{"compound": "vanadium diarsenide", "space_group": "P6422", "method": "PBEsol", "frequency of the lowest Γ-point optical mode (negative values denote imaginary frequencies) [1/cm]": 54.73}
{"compound": "Ir2AgZn3", "space_group": "Cmmm", "method": "SOGGA", "frequency of the lowest Γ-point optical mode (negative values denote imaginary frequencies) [1/cm]": 54.57}
{"compound": "TiPd7", "space_group": "Fm-3m", "system": "+3% biaxial strain in the (001) plane, other dimensions held", "method": "r2SCAN", "frequency of the lowest Γ-point optical mode (negative values denote imaginary frequencies) [1/cm]": -47.05}
{"compound": "BaCdOSe", "space_group": "P63mc", "system": "-0.75% (0001) biaxial strain", "method": "LDA", "frequency of the lowest Γ-point optical mode (negative values denote imaginary frequencies) [1/cm]": 44.36, "average ε∞": 5.746, "orientationally averaged refractive index in the long-wavelength limit": 2.397, "refractive index difference ne − no": -0.278}
{"compound": "Ti2Rh", "space_group": "I4/mmm", "system": "-2.4% (001) biaxial strain", "method": "PET-OMAD-S (machine-learned potential)", "frequency of the lowest Γ-point optical mode (negative values denote imaginary frequencies) [1/cm]": 186.3}
{"compound": "B3AlAsSb3", "space_group": "R3m", "system": "with the lattice vectors of B3AlPSb3", "method": "PBEsol", "frequency of the lowest Γ-point optical mode (negative values denote imaginary frequencies) [1/cm]": 40.53}
{"compound": "In3N2P", "space_group": "P3m1", "system": "uniaxially strained by +2% along [11-20]", "method": "SevenNet-0 (machine-learned potential)", "frequency of the lowest Γ-point optical mode (negative values denote imaginary frequencies) [1/cm]": 19.92}
{"compound": "Nb4Ni", "space_group": "Fmmm", "method": "SevenNet-l3i5 (machine-learned potential)", "remark": "doubtful: it relaxed to a cell whose proportions differ from the given one's by over 8%", "frequency of the lowest Γ-point optical mode (negative values denote imaginary frequencies) [1/cm]": 63.57}
{"compound": "Cd2NH", "space_group": "R-3m", "method": "LDA", "frequency of the lowest Γ-point optical mode (negative values denote imaginary frequencies) [1/cm]": -551.8}
{"compound": "InGa3P2As2", "space_group": "R3m", "system": "+1.12% shear strain between [0001] and [1-100]", "method": "MACE-MPA-0 (machine-learned potential)", "frequency of the lowest Γ-point optical mode (negative values denote imaginary frequencies) [1/cm]": 43.89}
{"compound": "WMoPt4", "space_group": "P4/mmm", "system": "+2.4% [001] uniaxial strain, lateral dimensions fixed", "method": "r2SCAN", "frequency of the lowest Γ-point optical mode (negative values denote imaginary frequencies) [1/cm]": 34.23}
{"compound": "As2O2Se", "space_group": "I4/mmm", "method": "HSE06", "frequency of the lowest Γ-point optical mode (negative values denote imaginary frequencies) [1/cm]": -253.6}
{"compound": "B4P3Sb", "space_group": "P3m1", "system": "uniaxially strained by +0.5% along [1-100]", "method": "PBEsol", "frequency of the lowest Γ-point optical mode (negative values denote imaginary frequencies) [1/cm]": 104.1}
{"compound": "rhombohedral bismuth", "space_group": "R-3m", "system": "+1.6% (11-20) biaxial strain", "method": "LDA", "frequency of the lowest Γ-point optical mode (negative values denote imaginary frequencies) [1/cm]": 65.57}
{"compound": "TiCo2Ga", "space_group": "Fm-3m", "system": "+3% biaxial strain in the (001) plane", "method": "SevenNet-l3i5 (machine-learned potential)", "frequency of the lowest Γ-point optical mode (negative values denote imaginary frequencies) [1/cm]": 130.4}
{"compound": "copper(I) nitride", "space_group": "P6322", "method": "r2SCAN", "frequency of the lowest Γ-point optical mode (negative values denote imaginary frequencies) [1/cm]": -56.94}